DFT results

Q: What does r2SCAN give for Hf2 In1 N4 Zr3 (C2/m)?
A: The formation energy per atom is -1.04 eV atom⁻¹.

Q: What does HSE06 give for the Nb1 Ta2(100) surface (I4/mmm) (11.5 Å film)?
A: The calculated energy band gap is 0.00 eV.

Task: estimate the HSE06 result for Si (C2/m).
Answer: calculated energy band gap 1.16 eV
When Si (cubic, Fd-3m) is measured, the band gap is 1.12 eV (298 K).

Task: estimate the PET-OMAD-S (machine-learned potential) result for Al1 Au1 S2 (P2/c).
Answer: formation energy per atom -0.70 eV atom⁻¹

Task: estimate the r2SCAN result for Ba substituting for La in Na2LaO6I (R-3) (1 in 7).
Answer: total spin moment per cell 0.999 μB and maximum site-projected spin moment 0.037 μB

Q: What does PBEsol give for a neutral vacant Ge site (Vac_{Ge}) (site 2 of 15) in C1 Ge15 (P1) (32-atom cell)?
A: The density of states within about 0.4 eV of the Fermi energy is 0.212 states/eV per atom.

Q: What does HISS give for the (110) surface of EuCrO4 (I41/amd) (10.3 Å film)?
A: The electron affinity is 5.56 eV.

Q: What does PBEsol give for a Re-for-Mn substitution (Re_{Mn}) in L12 Mn3Ge (Pm-3m) (1 in 24)?
A: The density of states within about 0.4 eV of the Fermi energy is 1.101 states/eV per atom, the spin polarization P close to the Fermi level is 44.00 %, the total spin moment per cell is 40.15 μB and the maximum site-projected spin moment is 1.891 μB.

Task: estimate the PBEsol result for Sr2Pt2InSn3 (Cm).
Answer: density of states within about 0.2 eV of the Fermi energy 0.376 states/eV per atom, Hill shear modulus 30.24 GPa, modulus of elasticity (Hill average) 77.94 GPa, isotropic Poisson ratio (VRH) 0.289, longitudinal wave speed cL in a polycrystal 3.380 km/s and polycrystalline shear wave velocity 1.841 km/s

Q: What does r2SCAN give for Rh2CoSn (I4/mmm)?
A: The calculated energy band gap is 0.00 eV.

Task: estimate the HSE06 result for Ba3 Pd2 Zn4 (C2/m).
Answer: calculated energy band gap 0.00 eV

Task: estimate the PBEsol result for Cr1 In2 Se4 (Imma).
Answer: density of states within about 0.4 eV of the Fermi energy 0.311 states/eV per atom, spin polarization P close to the Fermi level -2.20 % and maximum site-projected spin moment 3.014 μB